DFT results

Task: estimate the r2SCAN+rVV10 result for monoclinic AgNbOF₄ (C2).
Answer: magnetic moment per atom 0.00 μB per atom

Task: estimate the r2SCAN+rVV10 result for double perovskite Cs₂NaScCl₆ (Fm3̄m).
Answer: magnetic moment per atom 0.00 μB per atom

Task: estimate the DFT (r2SCAN) result for LuCoNi (Imma).
Answer: magnetic moment per atom 0.39 μB per atom

Task: estimate the DFT (r2SCAN) result for rhombohedral LaNi₃ (R3̄m).
Answer: magnetic moment per atom 0.07 μB per atom

Task: estimate the r2SCAN+rVV10 result for Rb2SnCl4 (Fmm2).
Answer: magnetic moment per atom 0.00 μB per atom

Task: estimate the r2SCAN+rVV10 result for monoclinic Na₂PdCl₄ (P2₁/c).
Answer: magnetic moment per atom 0.00 μB per atom

Q: What does DFT (r2SCAN) give for BaNiGa2 (Cmcm)?
A: The magnetic moment per atom is 0.00 μB per atom.

Q: What does r2SCAN+rVV10 give for rhombohedral InOF (R3̄m)?
A: The magnetic moment per atom is 0.00 μB per atom.

Task: estimate the DFT (r2SCAN) result for spinel ZnSc₂S₄.
Answer: magnetic moment per atom 0.00 μB per atom

Task: estimate the DFT (r2SCAN) result for LiInSe2 (Pna21).
Answer: magnetic moment per atom 0.00 μB per atom

Task: estimate the DFT (r2SCAN) result for In2Ti5N4 (P-3m1).
Answer: magnetic moment per atom 0.00 μB per atom

Task: estimate the r2SCAN+rVV10 result for monoclinic Cd₄PCl₅ (C2/m).
Answer: magnetic moment per atom 0.00 μB per atom

Task: estimate the DFT (r2SCAN) result for rhombohedral Bi₂MgTiO₆ (R3).
Answer: magnetic moment per atom 0.00 μB per atom

Task: estimate the DFT (PBEsol) result for cubic CaIrInH₆ (F4̄3m).
Answer: magnetic moment per atom 0.00 μB per atom

Q: What does DFT (r2SCAN) give for tetragonal DyNi₂B₂ (I4/mmm) (remark: 4f moments left out; the magnetic order is undecided)?
A: The magnetic moment per atom is 0.12 μB per atom.

Q: What does DFT (r2SCAN) give for tetragonal Cs₂CaH₄ (I4/mmm)?
A: The magnetic moment per atom is 0.00 μB per atom.

Q: What does DFT (r2SCAN) give for Ba3Re2Os4P6 (I4/mmm)?
A: The magnetic moment per atom is 0.00 μB per atom.

Q: What does DFT (r2SCAN) give for hexagonal LaNiSb (P6₃/mmc)?
A: The magnetic moment per atom is 0.00 μB per atom.

Q: What does DFT (r2SCAN) give for rhombohedral Sc₄C₂PI (R3̄m)?
A: The magnetic moment per atom is 0.00 μB per atom.

Q: What does r2SCAN+rVV10 give for Ba3Se2F2 (R-3m)?
A: The magnetic moment per atom is 0.00 μB per atom.

Q: What does optB86b-vdW give for trigonal ZrCl (P3̄m1)?
A: The magnetic moment per atom is 0.00 μB per atom.

Q: What does r2SCAN+rVV10 give for tetragonal La₂InGe₂ (P4/mbm)?
A: The magnetic moment per atom is 0.00 μB per atom.

Q: What does r2SCAN+rVV10 give for LaZrTaO6 (P312)?
A: The magnetic moment per atom is 0.00 μB per atom.

Q: What does DFT (r2SCAN) give for triclinic CdBe₂SiSe₅ (P1)?
A: The magnetic moment per atom is 0.00 μB per atom.